clean (110) surface of RuAl, surface Al atom (bonded to 6 Ru and 3 Al, and to O of the adsorbate; level with the adsorbate-free surface's top heavy atom; one of 2 alike) beside intact adsorbed acetone, adsorbate coverage of 1.00 per nm²; r²SCAN+rVV10; smallest bonded Al–Ru distance: 2.54 angstrom; maximum bond distance r_max(Al–Ru): 2.68 angstrom; shortest Al–Al bond: 2.91 angstrom; longest Al–Al bond length: 3.01 angstrom; bond length between surface Al and adsorbate O: 2.05 angstrom